Computed values

## Na4PbO4 (sodium orthoplumbate) (space group P-1)
DFT (r2SCAN) results
linear pressure coefficient of Eg: 9.6 meV/GPa
computed bandgap volume deformation potential αV: -0.47 eV
computed derivative of the smallest direct gap with respect to ln V: -0.47 eV
bulk modulus B: 49.6 GPa

## Ba2Cu(PO4)2 (space group C2/m)
DFT (r2SCAN) results
linear pressure coefficient of Eg: 12.9 meV/GPa
computed bandgap volume deformation potential αV: -0.85 eV
computed derivative of the smallest direct gap with respect to ln V: -0.91 eV
volume scaling exponent of the magnetic moment: 0.05
bulk modulus B: 65.7 GPa